First-principles data

monoclinic La₃Co₂Ge₄ (C2/m, monoclinic)
functional: r²SCAN
remark: doubtful: it includes the strain energy of another functional's geometry
formation energy: -0.68 eV/atom